Computed values

[DFT-LDA] Mg,O-codoped wurtzite AlN with 2.08% of the cation sites occupied by Mg and 2.08% of the anion sites by O, stress-free, one quasi-random Al47MgN47O cell, uniform polarization reversal through the layered hexagonal structure (remark: the same calculation in r2SCAN+rVV10 missed its lab check; real films switch at far lower fields): forward intrinsic coercive field (maximum-slope estimate from the switching path) = 27.1 MV/cm, backward intrinsic coercive field (maximum-slope estimate from the switching path) = 27.0 MV/cm
[r2SCAN+rVV10] amorphous Si3N4 with 4.3 NH2 and 4.3 NH per nm², reaction [C11H19O2]* + HfCl4 → Cl* + [C11H19O2]HfCl3 at a full inhibitor layer of 2,2,6,6-tetramethyl-3,5-heptanedione (enol) (bound by Hthd + NH2* → C11H19O2* + NH3; 1.7 per nm²), less one molecule per cell,, 1.16 nm² cell (remark: one patch of a glass that a learned potential made; the reference layer relaxed to a lower form; the slab has a lower form): transition-state Hf–O distance (reacting atoms) = 4.04 Å, transition-state Cl–Si distance (reacting atoms) = 2.76 Å, transition-state Hf–Cl distance (reacting atoms) = 4.00 Å, transition-state O–Si distance (reacting atoms) = 1.79 Å